Computed values

WC predicts that ordered Ta0.5Nb0.5B (P4/mmm, #123) (remark: doubtful: it includes the strain energy of another functional's geometry) has an enthalpy of mixing ΔH_mix from the Fm-3m end members TaB and NbB of -1.993 meV atom⁻¹.